Simulation summary

crystal & symmetry & theory & result \\
\hline
BaTiO(BO3)F & P1 & DD-r2SCANH with spin-orbit coupling & E$_g$^dir − E$_g$ (DD-r2SCANH) 0.23 eV \\
LiFeTi$_2$O$_6$ & R3, #146 & r2SCAN+U & modulus of rigidity 84 GPa; elastic modulus (E) 216 GPa \\
triclinic AlBe$_3$AgTe$_5$ & P1 & r2SCAN+rVV10 & modulus of rigidity 30 GPa; elastic modulus (E) 76 GPa \\
Ni$_3$Pt$_7$(11$\bar{1}$) surface & C2/m, #12 & r2SCAN meta-GGA & E$_{surf}$ 2.01 J/m2 \\